a free-standing (0001) film of 5 cation layers cut from wurtzite (P63mc) GaN, bare
functional: r²SCAN+rVV10
remark: not checked against measurements; includes the effect of the field from its faces' net charge; it may have no barrier to the lower form; only metastable
surface excess stress per side of the slab, parallel to the 3.19 Å cell axis (negative if compressive): -3.21 N/m
surface excess stress per side of the slab, at right angles to the 3.19 Å cell axis (negative if compressive): -3.13 N/m
magnitude of the excess stress σ<sub>xy</sub> per face (x along the 3.19 Å cell edge): 0.07 N/m